{"formula": "single Ir atom on freestanding pristine monolayer 1T-PtSe2", "xc": "HSE06+rVV10 on r²SCAN+rVV10 geometries", "remark": "not checked against measurements; may not be converged; a lower state that displaces an atom of the sheet isn't counted", "penetration barrier through the sheet from the most stable site [eV]": 1.49}
{"formula": "one Fe atom on free-standing monolayer h-BN with a 21.8° tilt boundary of pentagons and heptagons, with N-N bonds", "xc": "r²SCAN+rVV10", "remark": "not checked against measurements", "penetration barrier through the sheet from the most stable site [eV]": 1.91}
{"formula": "one Ru atom on free-standing pristine monolayer GaS", "xc": "r²SCAN+rVV10", "remark": "not checked against measurements; the highest hop lies on one face, not in the crossing", "penetration barrier through the sheet from the most stable site [eV]": 3.44}
{"formula": "free-standing defect-free H-phase WSe2 monolayer with one Ti adatom, at 6% biaxial tensile strain", "xc": "rev-vdW-DF2 on r²SCAN+rVV10 geometries", "remark": "not checked against measurements; may not be converged; the highest hop lies on one face, not in the crossing; assumes that the spin changes freely", "penetration barrier through the sheet from the most stable site [eV]": 3.12}
{"formula": "one Fe atom on free-standing pristine monolayer GaS", "xc": "rev-vdW-DF2 on r²SCAN+rVV10 geometries", "remark": "not checked against measurements", "penetration barrier through the sheet from the most stable site [eV]": 2.22}
{"formula": "single Sn atom on freestanding InSe monolayer with one Se vacancy in the top Se layer", "xc": "RPBE on r²SCAN+rVV10 geometries", "remark": "not checked against measurements; assumes that the spin changes freely", "penetration barrier through the sheet from the most stable site [eV]": 1.97}
{"formula": "single Mo atom on freestanding GaSe monolayer with one Se vacancy in the top Se layer", "xc": "RPBE on r²SCAN+rVV10 geometries", "remark": "not checked against measurements; the top is a crossing of two electronic states; leaving the opening costs more", "penetration barrier through the sheet from the most stable site [eV]": 3.87}
{"formula": "one Rh atom on substrate-free monolayer 1H-WS2 with one vacant W site", "xc": "r²SCAN+rVV10", "remark": "not checked against measurements; leaving the opening costs more", "penetration barrier through the sheet from the most stable site [eV]": 3.78}
{"formula": "single Re adatom on a free-standing pristine 1H-MoSe2 monolayer", "xc": "r²SCAN+rVV10", "remark": "not checked against measurements", "penetration barrier through the sheet from the most stable site [eV]": 1.24}
{"formula": "one Y atom on a free-standing octahedral (1T) SnS2 monolayer missing one S atom from the upper face and a nearest S atom from the lower face", "xc": "r²SCAN+rVV10", "remark": "not checked against measurements", "penetration barrier through the sheet from the most stable site [eV]": 2.62}
{"formula": "single Mg atom on freestanding pristine monolayer 1T-PtSe2", "xc": "rev-vdW-DF2 on r²SCAN+rVV10 geometries", "remark": "not checked against measurements; may not be converged", "penetration barrier through the sheet from the most stable site [eV]": 1.87}
{"formula": "one V atom on free-standing monolayer 1T-SnS2 with two S vacancies, one in each face and as close as they can be", "xc": "HSE06+rVV10 on r²SCAN+rVV10 geometries", "remark": "not checked against measurements; may not be converged; assumes that the spin changes freely; a lower state that displaces an atom of the sheet isn't counted", "penetration barrier through the sheet from the most stable site [eV]": 1.54}
{"formula": "single W atom on suspended single-layer 1T-PtS2 with one V_S in the top face", "xc": "RPBE on r²SCAN+rVV10 geometries", "remark": "not checked against measurements; assumes that the spin changes freely; a lower state that displaces an atom of the sheet isn't counted", "penetration barrier through the sheet from the most stable site [eV]": 3.47}
{"formula": "one Ru atom on free-standing pristine monolayer 1H-WSe2, at 4% biaxial tension", "xc": "rev-vdW-DF2 on r²SCAN+rVV10 geometries", "remark": "not checked against measurements", "penetration barrier through the sheet from the most stable site [eV]": 1.17}
{"formula": "single rhodium atom on free-standing graphene with a divacancy whose 4 rim atoms alternate N, O, N, ...", "xc": "RPBE on r²SCAN+rVV10 geometries", "remark": "not checked against measurements; leaving the opening costs more", "penetration barrier through the sheet from the most stable site [eV]": 1.32}
{"formula": "single Cu atom on freestanding GaS monolayer with one S vacancy in the top S layer", "xc": "r²SCAN+rVV10", "remark": "not checked against measurements; leaving the opening costs more", "penetration barrier through the sheet from the most stable site [eV]": 1.82}
{"formula": "single Sr atom on suspended single-layer 1T-SnS2 with one V_S in the top face", "xc": "RPBE on r²SCAN+rVV10 geometries", "remark": "not checked against measurements; the highest hop lies on one face, not in the crossing", "penetration barrier through the sheet from the most stable site [eV]": 1.55}
{"formula": "one In atom on free-standing pristine monolayer 1T-PtSe2", "xc": "rev-vdW-DF2 on r²SCAN+rVV10 geometries", "remark": "not checked against measurements", "penetration barrier through the sheet from the most stable site [eV]": 1.93}
{"formula": "free-standing defect-free H-phase WSe2 monolayer with one Ir adatom, at 6% biaxial tensile strain", "xc": "r²SCAN+rVV10", "remark": "not checked against measurements", "penetration barrier through the sheet from the most stable site [eV]": 1.66}
{"formula": "single Ti atom on a pristine 2D GaSe sheet, one monolayer thick and freestanding", "xc": "HSE06+rVV10 on r²SCAN+rVV10 geometries", "remark": "not checked against measurements; the highest hop lies on one face, not in the crossing; a lower state that displaces an atom of the sheet isn't counted", "penetration barrier through the sheet from the most stable site [eV]": 1.28}
{"formula": "single molybdenum atom on free-standing graphene with a divacancy whose 4 rim atoms alternate N, O, N, ...", "xc": "RPBE on r²SCAN+rVV10 geometries", "remark": "not checked against measurements; leaving the opening costs more; a lower state that displaces an atom of the sheet isn't counted", "penetration barrier through the sheet from the most stable site [eV]": 1.97}
{"formula": "single Ti atom on freestanding pristine monolayer 1T-PtSe2", "xc": "HSE06+rVV10 on r²SCAN+rVV10 geometries", "remark": "not checked against measurements; may not be converged", "penetration barrier through the sheet from the most stable site [eV]": 1.63}
{"formula": "one Hf atom on free-standing pristine hexagonal bilayer SiO2", "xc": "r²SCAN+rVV10", "remark": "not checked against measurements; assumes that the spin changes freely; a lower state that displaces an atom of the sheet isn't counted", "penetration barrier through the sheet from the most stable site [eV]": 2.52}